DFT results

We ran r2SCAN meta-GGA on Y2Ni8P (Amm2) and found that its ρλ along the worst axis is 22.0 ×10⁻¹⁶ Ω m² and its spin polarization of the current is 16 %.
We ran r²SCAN+rVV10 shifted to the HSE06 gap on orthorhombic K2SrCuCl5 (#36) and found that its long-wavelength index of refraction is 1.67, its optical dielectric constant is 2.80, its 589 nm refractive index is 1.70, its optical anisotropy Δn in the long-wavelength limit is 0.028, its optical anisotropy Δn (589 nm) is 0.033 and its Abbe number V_d is 41.